Within TM, cubic magnesium peroxide (remark: doubtful) is found to have a harmonic average of the effective mass of holes over crystal directions of 3.789 m0.

Within DFT-r2SCAN, vacancy-ordered double perovskite rubidium hexachlorostannate (remark: doubtful) is found to have a harmonic average of the effective mass of holes over crystal directions of 1.570 m0.

Within TASK, HgCd₃S₂Se₂ in #160 is found to have a harmonic average of the effective mass of holes over crystal directions of 0.307 m0.

Within DFT-r2SCAN, Sr₄AgAuO₆ in #63 (at 20 GPa) is found to have a harmonic average of the effective mass of holes over crystal directions of 0.656 m0.

Within SCAN, PbZnSSe in #186 (remark: doubtful) is found to have a harmonic average of the effective mass of holes over crystal directions of 0.600 m0.

ScInAl2O6 in P-3m1 was studied in DFT-r2SCAN, where its harmonic average of the effective mass of holes over crystal directions equals 1.589 m0.

Within vdW-DF2, C₄H₁₀N₄Te₂ in #2 (at 4 GPa) is found to have a harmonic average of the effective mass of holes over crystal directions of 1.272 m0.

Ba3HfTi2O9 in Amm2 was studied in DFT-PBEsol (remark: doubtful), where its harmonic average of the effective mass of holes over crystal directions equals 1.386 m0.

C8H8N2O2 in C2/c (at 3 GPa) was studied in r2SCAN+D4 (remark: doubtful), where its harmonic average of the effective mass of holes over crystal directions equals 2.453 m0.

AgSbF₄ in #123 was studied in DFT-r2SCAN, where its harmonic average of the effective mass of holes over crystal directions equals 1.634 m0 and its median of the energy distribution of optical transitions equals 7.667 eV.

Ca2AgCuS2F2 in P-4m2 (on the lattice of Sr2AgCuS2F2) was studied in AM05, where its harmonic average of the effective mass of holes over crystal directions equals 0.896 m0.

Within AM05, Cs₂Na₂HfSe₄ in #21 is found to have a harmonic average of the effective mass of holes over crystal directions of 1.488 m0.